formula	symmetry	functional	remark	result
1L-BiOCl supported on Sc(10-10)	-	r2SCAN+rVV10 with HSE06 band edges	the sheet didn't stay whole; this method failed a lab check: a barrier's change between two contacts, against spectra	p-type Schottky barrier height 2.75 eV
cubic GaAs(110)/hexagonal MoSe2(0001) heterojunction	-	r2SCAN+rVV10 with HSE06 band edges	-	valence band lineup (GaAs measured from MoSe2) 0.128 eV; conduction band lineup (GaAs measured from MoSe2) 0.0321 eV
vertical GeH/ZrNCl heterostructure of monolayers	-	r2SCAN+rVV10 with HSE06 band edges	this method failed a lab check: barrier for holes	valence band lineup (ZrNCl measured from GeH) -2.28 eV
monoclinic Ba2ZnO3(001)/cubic SrTiO3(100) heterojunction	-	r2SCAN+rVV10 with HSE06 band edges	-	valence band lineup (Ba2ZnO3 measured from SrTiO3) -0.436 eV; conduction band lineup (Ba2ZnO3 measured from SrTiO3) 0.697 eV
face-centered cubic Pd(111)/cubic BeSe(111)A	-	r2SCAN+rVV10	-	shortest nearest-neighbour distance across the interface 2.29 Å; interface dipole Δ 1.03 eV
junction between In0.1875Al0.0625Ga0.75As and GaAs1−xSbx (x = 0.4375), strained to GaAs (001)	-	HSE06 + SOC	-	conduction band lineup (GaAs0.5625Sb0.4375 measured from In0.1875Al0.0625Ga0.75As) 0.283 eV; valence band lineup (In0.1875Al0.0625Ga0.75As measured from GaAs0.5625Sb0.4375) -0.539 eV; calculated bandgap of In0.1875Al0.0625Ga0.75As 1.12 eV; calculated bandgap of GaAs0.5625Sb0.4375 0.866 eV
orthorhombic OsP2(001)/tetragonal CuGaS2(101) heterojunction	-	r2SCAN+rVV10 with HSE06 band edges	-	valence band lineup (OsP2 measured from CuGaS2) 0.503 eV; conduction band lineup (OsP2 measured from CuGaS2) -0.304 eV
Cc Cu2GeSe3(010) on Fm-3m NaCl(110)	-	r2SCAN+rVV10	-	work of separation per unit area 0.521 J m⁻²; shortest nearest-neighbour distance across the interface 2.52 Å; interface dipole Δ 1.29 eV
α-Co2Si(101)/cubic Li2Se(111)	-	r2SCAN+rVV10	this method failed a lab check: work of separation	work of separation per unit area 0.908 J m⁻²
Fm-3m Cu(100) on R-3m Ba2NF(10-14)	-	r2SCAN+rVV10	-	shortest nearest-neighbour distance across the interface 1.83 Å; interface dipole Δ 2.78 eV
I4122 CdAs2(110) on C2/c SrAl4O7(100)	-	r2SCAN+rVV10	-	work of separation per unit area 0.689 J m⁻²; shortest nearest-neighbour distance across the interface 2.23 Å; interface dipole Δ 2.19 eV
trigonal SnS2(0001)/cubic SrO(100)	-	r2SCAN+rVV10	-	work of separation per unit area 0.395 J m⁻²; shortest nearest-neighbour distance across the interface 3.24 Å; interface dipole Δ 1.15 eV
cubic LaRu2(110)/cubic GaSb(110)	-	r2SCAN+rVV10	this method failed a lab check: work of separation	work of separation per unit area 2.32 J m⁻²
Ga2Pt4Ca	I4/mmm	r²SCAN	-	mass density 13.60 g/cm3; formation energy with respect to competing phases 191 meV atom⁻¹; cohesive energy 5.02 eV/atom; DOS(EF) 0.35 per eV per atom
vertical YOBr/WSTe heterostructure of monolayers	-	r2SCAN+rVV10 with HSE06 band edges	-	conduction band lineup (YOBr measured from WSTe) 0.778 eV
sillenite-type Bi12GeO20(100)/monoclinic HfZrO4(001) [ferroelectric hafnia (100)] heterojunction	-	r2SCAN+rVV10 with HSE06 band edges	-	valence band lineup (Bi12GeO20 measured from HfZrO4) 0.739 eV; conduction band lineup (Bi12GeO20 measured from HfZrO4) -1.61 eV
P-6m2 WC(11-20) on Fddd TiGe2(001)	-	r2SCAN+rVV10	-	work of separation per unit area 3.94 J m⁻²; shortest nearest-neighbour distance across the interface 2.12 Å; work function difference (WC minus TiGe2) 0.509 eV
junction between Si1−xGex (x = 0.90625) and Si1−xGex (x = 0.84375), strained to Si0.25Ge0.75 (001)	-	HSE06 + SOC	-	conduction band lineup (Si0.15625Ge0.84375 measured from Si0.09375Ge0.90625) 0.0259 eV; valence band lineup (Si0.09375Ge0.90625 measured from Si0.15625Ge0.84375) 0.0668 eV; calculated bandgap of Si0.09375Ge0.90625 0.806 eV; calculated bandgap of Si0.15625Ge0.84375 0.899 eV
AlAs(001) with a WGe2 overlayer	-	r²SCAN	-	interfacial energy 1.46 J m⁻²
tetragonal FePt(001) deposited on orthorhombic Sr2Sn(001)	-	r2SCAN+rVV10 with HSE06 band edges	this method failed a lab check: a barrier's change between two metals on one substrate	n-type Schottky barrier height 0.470 eV; p-type Schottky barrier height 0.0577 eV
vertical Bi2Te2S/HfS2 heterostructure of monolayers	-	r2SCAN+rVV10 with HSE06 band edges	-	conduction band lineup (Bi2Te2S measured from HfS2) -0.104 eV
cubic AlAs(110)/rhombohedral CaGa2As2(11-20)	-	r2SCAN+rVV10	-	work of separation per unit area 0.958 J m⁻²; shortest nearest-neighbour distance across the interface 2.44 Å; interface dipole Δ 0.780 eV
cubic NdSe(100)/cubic HfRu(110)	-	r2SCAN+rVV10	-	work of separation per unit area 1.91 J m⁻²; shortest nearest-neighbour distance across the interface 2.78 Å; work function difference (NdSe minus HfRu) -1.91 eV
cubic NaCl(100)/orthorhombic Sb2Se3(100) heterojunction	-	r2SCAN+rVV10 with HSE06 band edges	-	valence band lineup (NaCl measured from Sb2Se3) -2.22 eV; conduction band lineup (NaCl measured from Sb2Se3) 3.13 eV
I-4 ZnAl2Te4(100) on C2/m Ga2O3(100), fit 2	-	r2SCAN+rVV10	-	work of separation per unit area 0.187 J m⁻²; shortest nearest-neighbour distance across the interface 3.16 Å; interface dipole Δ -0.340 eV
cubic SrS(100)/cubic SrTiO3(100) heterojunction	-	r2SCAN+rVV10 with HSE06 band edges	-	valence band lineup (SrS measured from SrTiO3) 1.48 eV; conduction band lineup (SrS measured from SrTiO3) 1.56 eV
In0.125Al0.875N/AlN on AlN(10−10)	-	HSE06 + SOC	this method failed a lab check: barrier for holes	valence band lineup (In0.125Al0.875N measured from AlN) 0.238 eV
tetragonal NbRu(111)/cubic BaZrO3(100), fit 2	-	r2SCAN+rVV10	this method failed a lab check: work of separation	work of separation per unit area 2.34 J m⁻²
AlGaSb2(110) with a V overlayer	-	r2SCAN with HSE06 band edges	this method failed a lab check: a barrier's change between two contacts on one III–V crystal; this method failed a lab check: a barrier's change between two nitrides or other such compounds on Si or Ge	n-type Schottky barrier height 0.307 eV; p-type Schottky barrier height 0.541 eV
vertical LaOI/CdI2 heterostructure of monolayers	-	HSE06 with r2SCAN's spin-orbit shift	-	calculated bandgap of CdI2 3.12 eV; calculated bandgap of LaOI 4.50 eV
orthorhombic Ba2ZnAs2(010)/cubic Ca3SnO(100) heterojunction	-	r2SCAN+rVV10 with HSE06 band edges	-	valence band lineup (Ba2ZnAs2 measured from Ca3SnO) -1.56 eV; conduction band lineup (Ba2ZnAs2 measured from Ca3SnO) -0.684 eV
F-43m SiGe(110) on Pm-3m KZnF3(100), fit 3	-	r2SCAN+rVV10	-	work of separation per unit area 0.819 J m⁻²; shortest nearest-neighbour distance across the interface 1.63 Å; interface dipole Δ 0.179 eV